[r2SCAN] Ti10Mo6N15 (Im-3m): shear modulus = 179 GPa, Young's modulus = 451 GPa
[r2SCAN] Na2MoO4 (Fd-3m): shear modulus = 33 GPa, Young's modulus = 85 GPa
[r²SCAN+rVV10] WTeS (Pnnm): shear modulus = 34 GPa, Young's modulus = 83 GPa
[r2SCAN] Cd2Au2O7 (Fd-3m): shear modulus = 71 GPa, Young's modulus = 187 GPa
[r2SCAN] ordered LiTa0.5Nb0.5O3 (R3): shear modulus = 79 GPa, Young's modulus = 196 GPa
[r2SCAN] ordered Ni2Sn0.5Ge0.5 (P2_1/m): shear modulus = 46 GPa, Young's modulus = 126 GPa
[r2SCAN] Na3SeF (Pm-3m): shear modulus = 27 GPa, Young's modulus = 66 GPa
[r²SCAN+rVV10] K2Na6ThTe6 (R-3): shear modulus = 13 GPa, Young's modulus = 34 GPa
[r²SCAN+rVV10] Rb2AgPbBiTe4 (P3m1): shear modulus = 17 GPa, Young's modulus = 42 GPa
[r2SCAN] D0a MoNi3: shear modulus = 98 GPa, Young's modulus = 260 GPa
[r²SCAN+rVV10] Sr3Nd8Ni8Sb8Te3 (Imm2): shear modulus = 42 GPa, Young's modulus = 104 GPa
[r2SCAN] Pt5In3 (R3m): shear modulus = 57 GPa, Young's modulus = 151 GPa
[r2SCAN] Ba3Y2Zr2Si16N28 (Pm): shear modulus = 122 GPa, Young's modulus = 303 GPa
[r²SCAN+rVV10] BeGeAs2 (Pna2_1): shear modulus = 58 GPa, Young's modulus = 140 GPa
[r2SCAN] NaZr3Nb6N6S6 (P-31m): shear modulus = 46 GPa, Young's modulus = 116 GPa
[r2SCAN] Heusler LiNi2Ge (Fm-3m): shear modulus = 46 GPa, Young's modulus = 124 GPa
[r²SCAN+rVV10] Hg13Te2 (P-3m1): shear modulus = 3 GPa, Young's modulus = 9 GPa
[r²SCAN+U+rVV10] Cu4WO5 (I4): shear modulus = 40 GPa, Young's modulus = 110 GPa
[r2SCAN] Zr15WO9N16 (R3): shear modulus = 96 GPa, Young's modulus = 244 GPa
[r2SCAN] Ti2W2AlC3 (P63/mmc): shear modulus = 153 GPa, Young's modulus = 382 GPa
[r²SCAN+U] Zn5Ni24VO30 (C2/m): shear modulus = 100 GPa, Young's modulus = 259 GPa
[r2SCAN] SnGe2 (Pmma): shear modulus = 38 GPa, Young's modulus = 93 GPa
[PBEsol] WAl12 (Im-3): shear modulus = 61 GPa, Young's modulus = 152 GPa
[r2SCAN] Ni3CoTe8 (C2/m): shear modulus = 18 GPa, Young's modulus = 48 GPa
[r2SCAN] ScIn3O6 (R3): shear modulus = 72 GPa, Young's modulus = 190 GPa
[r2SCAN] Ta2W2As (P4/nmm): shear modulus = 100 GPa, Young's modulus = 245 GPa
[r²SCAN+rVV10] Li3BiZn2O6 (Fddd): shear modulus = 62 GPa, Young's modulus = 157 GPa
[r2SCAN] Ce8ThC9 (I4/mmm): shear modulus = 46 GPa, Young's modulus = 123 GPa
[r2SCAN] LaY3Hf3N8 (Cmc2_1): shear modulus = 108 GPa, Young's modulus = 271 GPa
[r2SCAN] MnCoNiGe (F-43m): shear modulus = 84 GPa, Young's modulus = 218 GPa
[r²SCAN+rVV10] LiIn3Al2As4Te2 (P-4m2): shear modulus = 23 GPa, Young's modulus = 60 GPa
[r2SCAN] Ba6ZrTi4TaN12 (P2_1/m): shear modulus = 46 GPa, Young's modulus = 121 GPa